Calculated properties

Compound & Space group & Case & Method & Remark & Result \\
\hline
Mn$_3$AlN & Pm-3m & - & r2SCAN meta-GGA & - & mass density 5.62 g/cm^3; decomposition energy ΔE$_d$ (compound minus competing phases) 236 meV per atom; cohesive energy 4.03 eV/atom; DOS at E$_F$ 0.23 per eV per atom \\
LiSiPS & Pca2$_1$ & - & r2SCAN meta-GGA & - & net spin moment 0.00 μB/atom \\
Y$_2$Cu$_4$As$_5$ & I4/mmm & non-spin-polarized & r2SCAN+rVV10 & - & V/N 17.6 Å³/atom \\
KIn$_3$ & I-4m2 & (001)-oriented surface & r2SCAN meta-GGA & may be polar & surface formation energy 0.43 J/m2 \\